Calculated properties

the scandium aluminum nitride Sc2AlN3 [Immm, No. 71] (strained +2.25% in shear between [001] and [100]) was studied in PBEsol, where its average nearest-neighbor distance equals 2.099 Å, its distance from scandium to the closest atom in its first coordination shell equals 2.140 Å and its maximum first-shell Sc–neighbour separation r_max equals 2.254 Å.

Within r2SCAN, the potassium yttrium titanium oxide KYTi2O6 [P4/mmm, No. 123] (with the lattice vectors of KYHf2O6) is found to have an average nearest-neighbor distance of 2.180 Å and a ⟨d⟩ from the Ti site to its 6 NNs of 2.039 Å.

ordered Mg0.5Zn0.5O [P3m1, No. 156] (-3% [0001] uniaxial strain, lateral dimensions fixed) was studied in PBE, where its average nearest-neighbor distance equals 1.978 Å, its distance from oxygen to the closest atom in its first coordination shell equals 1.969 Å and its maximum first-shell O–neighbour separation r_max equals 1.996 Å.

A 2D sheet of hafnium platinum selenide HfPt3Se8 (biaxial in-plane strain ε = +2.4%) was studied in PBEsol, where its average nearest-neighbor distance equals 2.529 Å, its thickness between the outermost atoms equals 3.082 Å, its distance from hafnium to the closest atom in its first coordination shell equals 2.675 Å and its maximum first-shell Hf–neighbour separation r_max equals 2.681 Å.

Within PBEsol, fcc cobalt (-1.5% [110] uniaxial strain, lateral dimensions fixed) is found to have an average nearest-neighbor distance of 2.411 Å, a distance from cobalt to the closest atom in its first coordination shell of 2.411 Å and a maximum first-shell Co–neighbour separation r_max of 2.448 Å.

ordered Ge0.5Si0.5O2 [Cmmm, No. 65] (with the lattice vectors of SnSiO4) was studied in PBEsol, where its average nearest-neighbor distance equals 1.893 Å and its ⟨d⟩ from the Ge site to its 6 NNs equals 1.976 Å.

Within rev-vdW-DF2, Sn2AsF [Pmn2_1, No. 31] (with the lattice vectors of Sn2PF) is found to have an average nearest-neighbor distance of 2.500 Å and a ⟨d⟩ from the As site to its 4 NNs of 2.694 Å.

Within PBE+D3(BJ), NaAuClI [Pmm2, No. 25] (with the lattice vectors of CuAuClI) (remark: doubtful) is found to have an average nearest-neighbor distance of 2.624 Å.

AlBNAs [P-6m2, No. 187] (with the lattice vectors of AlBNP) was studied in PBE+D3(BJ), where its average nearest-neighbor distance equals 1.824 Å and its ⟨d⟩ from the As site to its 3 NNs equals 1.824 Å.

ordered PtSi0.25Ge0.75 [Pm, No. 6] (+1% (010) biaxial strain, out-of-plane dimension fixed) was studied in PBEsol, where its average nearest-neighbor distance equals 2.473 Å, its distance from silicon to the closest atom in its first coordination shell equals 2.405 Å and its maximum first-shell Si–neighbour separation r_max equals 2.635 Å.

Within PBEsol, HfNbCN [P3m1, No. 156] (with the lattice vectors of TaNbCN) is found to have an average nearest-neighbor distance of 2.031 Å and a ⟨d⟩ from the Hf site to its 4 NNs of 2.091 Å.

Within PBE+D3(BJ), LuAuH2F2 [R3m, No. 160] (with the lattice vectors of LuAgH2F2) is found to have an average nearest-neighbor distance of 2.039 Å and a ⟨d⟩ from the Au site to its 3 NNs of 2.045 Å.

Within PBEsol, IrCu2Al3 intermetallic [Fmm2, No. 42] (with the lattice vectors of CoCu2Al3) is found to have an average nearest-neighbor distance of 2.447 Å and a ⟨d⟩ from the Ir site to its 13 NNs of 2.753 Å.

Within PBEsol, Nb4CN3 [P-3m1, No. 164] (-2.4% (11-20) biaxial strain, out-of-plane dimension fixed) is found to have an average nearest-neighbor distance of 2.139 Å, a distance from niobium to the closest atom in its first coordination shell of 2.136 Å and a maximum first-shell Nb–neighbour separation r_max of 2.199 Å.

CuZn5O6 [P3m1] (+2.25% shear strain between [11-20] and [0001]) was studied in PBEsol, where its average nearest-neighbor distance equals 1.962 Å, its distance from oxygen to the closest atom in its first coordination shell equals 1.945 Å and its maximum first-shell O–neighbour separation r_max equals 2.003 Å.

Within PBEsol, LuSbAs [C2] (+3% uniaxial strain along [010], other dimensions held) is found to have an average nearest-neighbor distance of 2.845 Å, a distance from arsenic to the closest atom in its first coordination shell of 2.677 Å and a maximum first-shell As–neighbour separation r_max of 3.264 Å.